First-principles data

DFT (LDA) gives Na2CdBrCl3 in Amm2 an energy relative to the composition-weighted average of Na<sub>2</sub>CdBr<sub>4</sub> and Na<sub>2</sub>CdCl<sub>4</sub> in their Cmmm forms of -5.665 meV/atom.